First-principles data

formula & symmetry & system & theory & result \\
\hline
D022 TaAl3 & I4/mmm & V_Ta×, 36-atom supercell & revPBE & D(E) averaged from about 0.4 eV below to about 0.4 eV above EF 0.236 states/eV per atom \\
ordered Hf0.5Ti0.5O2 & Pmma & (100) face, film 7.8 angstroms in thickness & PBE & surface energy 0.7 J/m² \\
ordered Zn0.75Cd0.25Te & P-43m & - & bond-order (force field) & maximum phonon frequency at Γ (simulation cell) 237.0 cm-1; mixing enthalpy with respect to F-43m ZnTe and F-43m CdTe 3.573 meV atom⁻¹ \\
rutile GeO2 & P4_2/mnm & N_O, 1 out of 16 & PBE & total spin moment ms of the cell 1 Bohr magnetons; largest single-site spin moment (m_max) 0.569 Bohr magnetons \\
GaAl2As3 & Imm2 & (010) face, film 18.1 angstroms in thickness & PBEsol & computed minimum direct band gap 1.463 eV \\
GaAlS3 & R-3 & Si_Ga, Si doping level: 12.5% & PBE & computed maximum bandgap in the neighbourhood of the Fermi energy 1.421 eV; computed energy gap between occupied and unoccupied states 0.000 eV \\
VIr3 & I4/mmm & (100) face, film 3.8 angstroms in thickness & optB88-vdW & workfunction 4.6 eV \\
ordered Ga0.5Al0.5N & P3m1 & - & HSE06@PBE & computed maximum bandgap in the neighbourhood of the Fermi energy 4.218 eV; computed energy gap between occupied and unoccupied states 4.218 eV \\